DFT results

Formula; System; Theory; Result
second transition state in the aqueous oxidation of the Ge-H bond of Ge(SiH3)(OH)2-H (a cluster model of SiGe) by H2O2; "3 further explicit waters, etchant at 1 mol/L, multistep oxidation; at this point: H-O forms, Ge-H breaks and O-O breaks"; B3LYP-D4/C-PCM; "interatomic distance r(Ge-H) for the bond to the departing group 1.614 Å; absolute value of the imaginary frequency 699 cm^-1"
the gas-phase ligand exchange GeH3Cl + SiH4 → GeH4 + SiH3Cl; -; ωB97X-D3(BJ); "r_Ge–H (new bond in product 1) 1.53 Å; Mayer bond order of the new Ge-H bond in the first product 0.96; q_Hirshfeld(Ge) in product 1 0.24 e; length of the new silicon–chlorine bond in the second reaction product 2.05 Å; Mayer bond order between the newly bonded Si and Cl atoms in the second product 1.13; q(Si) (Hirshfeld, second product) 0.34 e"